InGa3P4 (space group P3m1), -3.6% biaxial strain in the (10-10) plane, other dimensions held by GFN1-xTB (tight binding) => E(ε) − E(0) 36.22 meV atom⁻¹, mean in-plane normal stress in the tension-positive convention -7.555 GPa
rhombohedral InAlSb₂ (space group R3m), (0001)-plane biaxial strain: +0.75% by LDA => E(ε) − E(0) 1.185 meV atom⁻¹, mean in-plane normal stress in the tension-positive convention 0.788 GPa
rhombohedral Li₃AgCl₄ (space group R3m), (0001)-plane biaxial strain: -1% by r²SCAN => E(ε) − E(0) 0.511 meV atom⁻¹, mean in-plane normal stress in the tension-positive convention -0.380 GPa
cristobalite-type AlPO4 (space group I-4), +2.25% uniaxial strain along [100] by LDA => E(ε) − E(0) 0.873 meV atom⁻¹, uniaxial stress (tension positive) 0.910 GPa
orthorhombic BN (space group Fmm2), (010)-plane biaxial strain: -2% by rev-vdW-DF2 (remark: doubtful: two programs disagree under rev-vdW-DF2) => E(ε) − E(0) 25.71 meV atom⁻¹
rhombohedral BaBiO₃ (space group R3̄), [11̄00], [0001] shear strain component = +1.12% by r²SCAN (remark: doubtful: the cells may differ in a second way, such as a distortion that only some of them made, so their differences needn't come from the stated change) => E(ε) − E(0) -0.296 meV atom⁻¹, shear stress 0.259 GPa
rhombohedral MgCaO₂ (space group R3̄m), -2.4% biaxial strain in (0001), no Poisson relaxation by r²SCAN => E(ε) − E(0) 14.43 meV atom⁻¹, mean in-plane normal stress in the tension-positive convention -8.822 GPa
wurtzite AlN, -3.6% biaxial strain in (101̄0), no Poisson relaxation by MEAM (force field) => E(ε) − E(0) 47.85 meV atom⁻¹, mean in-plane normal stress in the tension-positive convention -21.97 GPa
rhombohedral GeSb₂Te₄ (space group R3m), +2% biaxial strain in (0001), no Poisson relaxation by rev-vdW-DF2 => E(ε) − E(0) 6.507 meV atom⁻¹, mean in-plane normal stress in the tension-positive convention 1.598 GPa
tetragonal MgZnO₂ (space group I4₁/amd), (001)-plane biaxial strain: -2.25% by GGA-PBEsol => E(ε) − E(0) 9.582 meV atom⁻¹, mean in-plane normal stress in the tension-positive convention -6.997 GPa
cubic Mg₂Si (space group Fm3̄m), +2% biaxial strain in (001), no Poisson relaxation by PET-MAD-S 1.6 (machine-learned potential) => E(ε) − E(0) 7.841 meV atom⁻¹, mean in-plane normal stress in the tension-positive convention 2.792 GPa
monoclinic Y₅InN₆ (space group P2/m), (010)-plane biaxial strain: +2.4% by PET-OMat-S (machine-learned potential) => E(ε) − E(0) 15.89 meV atom⁻¹, mean in-plane normal stress in the tension-positive convention 7.209 GPa
Fe5Ga (space group C2/m), +2.4% uniaxial strain along [010] by PET-OMat-S (machine-learned potential) => E(ε) − E(0) 3.923 meV atom⁻¹, uniaxial stress (tension positive) 4.426 GPa
hexagonal SiSn (space group P6̄m2), +2% biaxial strain in (0001), no Poisson relaxation by r²SCAN => E(ε) − E(0) 10.59 meV atom⁻¹, mean in-plane normal stress in the tension-positive convention 2.997 GPa
monoclinic Mg₈SeSTe₆ (space group Pm), [010] axis strained by +2%, remaining dimensions unchanged by PET-MAD-S 1.6+D3(BJ) (machine-learned potential) => E(ε) − E(0) 2.321 meV atom⁻¹, uniaxial stress (tension positive) 1.195 GPa
trigonal Ga₃AlAsSb₃ (space group P3m1), -1% [112̄0] uniaxial strain by PET-OMAD-S (machine-learned potential) => E(ε) − E(0) 0.692 meV atom⁻¹, uniaxial stress (tension positive) -0.799 GPa
trigonal RbPbTlBr₆ (space group P312), +1.5% biaxial strain in (112̄0), no Poisson relaxation by r²SCAN => E(ε) − E(0) 1.300 meV atom⁻¹, mean in-plane normal stress in the tension-positive convention 0.331 GPa
tetragonal Sr₂GeO₄ (space group I4/mmm), (001)-plane biaxial strain: +1% by r²SCAN => E(ε) − E(0) 1.683 meV atom⁻¹, mean in-plane normal stress in the tension-positive convention 2.291 GPa
rhombohedral MgZnSeTe (space group R3m), (0001)-plane biaxial strain: +1.6% by r²SCAN => E(ε) − E(0) 4.212 meV atom⁻¹, mean in-plane normal stress in the tension-positive convention 1.536 GPa
NaCl-type MgSe, [110], [001] shear strain component = +5.4% by r²SCAN => E(ε) − E(0) 9.068 meV atom⁻¹, shear stress 2.647 GPa
tetragonal Au₄Ag₂ZnCd (space group I4/mmm), [110] axis strained by +3%, remaining dimensions unchanged by PET-MAD-S 1.6 (machine-learned potential) => E(ε) − E(0) 5.086 meV atom⁻¹, uniaxial stress (tension positive) 2.969 GPa
orthorhombic BaAsF (space group Cmcm), (001)-plane biaxial strain: +2% by PET-MAD-S 1.6 (machine-learned potential) => E(ε) − E(0) 5.293 meV atom⁻¹, mean in-plane normal stress in the tension-positive convention 1.649 GPa
SnGeSSe (space group R3m), +4.5% biaxial strain in the (0001) plane, other dimensions held by r²SCAN => E(ε) − E(0) 31.17 meV atom⁻¹, mean in-plane normal stress in the tension-positive convention 4.238 GPa
4H-SnS₂ (space group P6₃mc), -3.6% [112̄0] uniaxial strain by PET-OMat-S+D3(BJ) (machine-learned potential) => E(ε) − E(0) 11.72 meV atom⁻¹, uniaxial stress (tension positive) -4.657 GPa